DFT results

formula	system	theory	mass-weighted displacement ΔQ between the charge states (+1/0) [amu^½ Å]	largest displacement of an atom between the charge states (+1/0) [Å]
monoclinic hafnium dioxide	Ta atom occupying a Hf lattice site, N↑ − N↓ equivalent to 0 μB at q = +1 and 1 μB at q = 0	HSE06	1.39	0.10